ωB97M-V without VV10//ωB97X-D3(BJ) run on gaseous Ta(NEt)Cl3, name: trichloro(ethylimido)tantalum finished: dipole moment = 2.06 D